Formula; Symmetry; Case; Theory; Remark; Result
χ-WCo3; -; Ir_W, 1 out of 6; TM; -; "electronic DOS in a window of about ±0.4 eV centered on the Fermi energy 0.835 states/eV per atom; spin polarization around the Fermi energy 4.15 %; net spin magnetic moment per cell 10.16 Bohr magnetons; maximum spin magnetic moment on a single atom 0.655 Bohr magnetons"
Pd7PbAs2; Fmmm; -; DFT-r2SCAN; -; volume 16.9 Å³/atom
Fe-Ir compound FeIr3; P4/mmm; Pb_Ir (site 2 of 2), 1 out of 24; DFT-r2SCAN; -; "electronic DOS in a window of about ±0.4 eV centered on the Fermi energy 0.890 states/eV per atom; spin polarization around the Fermi energy -1.79 %; maximum spin magnetic moment on a single atom 3.283 Bohr magnetons"
La6SiP2S3; C2/m; Si_i^0, 36-atom supercell; DFT-r2SCAN; -; electronic DOS in a window of about ±0.4 eV centered on the Fermi energy 0.367 states/eV per atom
PtCu; I41/amd; -; DFT-r2SCAN; -; electronic DOS in a window of about ±0.4 eV centered on the Fermi energy 0.792 states/eV per atom
ordered Hf0.5Zr0.5Cr2; F-43m; V_Hf^0, 24-atom supercell; r2SCAN-L; -; electronic DOS in a window of about ±0.4 eV centered on the Fermi energy 1.164 states/eV per atom
heazlewoodite-type trinickel diselenide(10-10) surface; -; 6.9 Å thick film; MACE-MPA-0 (machine-learned potential); -; surface energy 0.81 J m-2
Y8O5N; C222; -; DFT-PBEsol; doubtful: it relaxed to a cell whose proportions differ from the given one's by over 8%; E_f -2.40 eV atom⁻¹
Ti-Pb-Au compound Ti11PbAu4; I4_1/amd; well-separated dopants; HSE12s; -; electronic DOS in a window of about ±0.4 eV centered on the Fermi energy 0.694 states/eV per atom
HgZn2O3; Fdd2; (010) surface, 15.3 Å film; DFT-HSE06; -; theoretical minimum direct band gap 1.472 eV
Sn2Si5 (tin silicide); C2/m; -; DFT-HSE06; -; closest contact distance among atoms other than hydrogen 2.333 Å
MnAl2Ge; Cmcm; (001) surface, 3.9 Å film; DFT-PBEsol; -; "mean nearest-neighbour (NN) spacing 2.462 Å; film thickness (nucleus to nucleus) 2.602 Å; shortest interatomic distance 2.379 Å"